a rearranged form of amorphous SiO2 with free OH, after adsorbing 2.8 HCl per nm², 1.45 nm² cell by r²SCAN+rVV10 (remark: a rebuilt layer, which a real surface needn't reach; from a provisional projection; one patch of a glass that a learned potential made) → baseline mean ICOHP per surviving O–Si back bond, prior to modification, surface O that goes on to bond 1 added H -8.93 eV, mean ICOHP of remaining oxygen–silicon back bonds after the modification at surface O attached to 1 added H -9.33 eV